Simulation summary

1. monoclinic Mg2Ga3AlO8 (C2/m), Vac_Ga× defect (6-fold site), simulation box of 28 atoms: optB86b-vdW total spin moment m_s of the cell 3.001 Bohr magnetons, largest single-site spin moment (m_max) 0.481 Bohr magnetons